Calculated properties

With r2SCAN, we obtain for ordered Zr0.5Ti0.5PtSi [P-4m2] (-1.5% equibiaxial strain in (001)) a strain energy Es of 6.023 meV per atom and an average in-plane normal stress (+ tensile, − compressive) of -3.564 GPa.
With HSE06, we obtain for Co1 Ga1 Hf1 Ru1 [F-43m] a speed of sound (longitudinal, polycrystalline) of 5.572 km/s, a speed of sound (shear waves, polycrystal) of 3.189 km/s and a Debye temperature from elastic constants of 435.1 K.
Calculations on Mo2WRh5 [Amm2] with LDA (remark: doubtful: it includes the strain energy of another functional's geometry) yield a formation energy per atom of -0.2 eV atom⁻¹.
With SOGGA11, we obtain for Cu1 Mg1 Sc1 Sn1 [F-43m] a VRH shear modulus G of 22.85 GPa, an E_Hill of 61.02 GPa, a C11 of 80.82 GPa, a C12 of 52.26 GPa, a C44 of 31.30 GPa and an orientationally averaged unscreened plasma frequency of 3.593 eV.
With GFN1-xTB (tight binding), we obtain for Ga4 N3 P1 [P3m1] a volume per atom of 16 Å³ per atom.
Calculations on RuSbAs [Pmn21] with HSE06 yield a K0 of 152 GPa.
Calculations on B5N4P [I-4] with GFN1-xTB (tight binding) (remark: without LO-TO splitting) yield a highest optical phonon frequency at Γ of 1059 1/cm.
With SCAN+rVV10, we obtain for Bi1 Sn1 Te3 [R-3] a volume per atom of 35 Å³ per atom.
With r2SCAN, we obtain for Ba2P [I41/amd] (on the lattice of Sr2P) a DOS near EF (about ±0.2 eV) of 0.590 states/eV per atom, an orientationally averaged unscreened plasma frequency of 2.358 eV, a basal-plane Drude plasma energy ħω_p of 2.636 eV, a free-carrier plasma energy in the c direction of 1.669 eV, a directionally averaged resistivity–mean free path product of 35.12 10⁻¹⁶ Ω m² and a basal-plane ρλ of 28.11 10⁻¹⁶ Ω m².
Calculations on Al6 As5 Sb1 [P3m1] with PBEsol yield an electron band mass of 0.17 m_0.
Calculations on Cu2ZnSnS2Te2 [Fmm2] (at 4 GPa) with r2SCAN (remark: without LO-TO splitting) yield a highest optical phonon frequency at Γ of 315 1/cm.
Calculations on Ga2SnSi3O11 [P1] with r2SCAN+D3(BJ) yield a volume per atom of 13 Å³ per atom.
Calculations on Br1 Cl1 Sr1 [R-3m] with HSE06+BSE yield a n at 589 nm including e–h interaction of 1.913.
With PET-OMat-S (machine-learned potential), we obtain for Al1 P1 S4 [I-4] (+0.5% equibiaxial strain in (001)) a strain energy Es of 0.059 meV per atom and an average in-plane normal stress (+ tensile, − compressive) of 0.079 GPa.
With HSE06, we obtain for Co1 Zn2 Zr3 [P4/mmm] (remark: not the ground state; doubtful) a min. optical phonon freq. at Γ (imag. as negative) of 58.57 1/cm.
With HSE06, we obtain for MgY2SiO6 [I4/m] a calculated E_gap of 5.3 eV.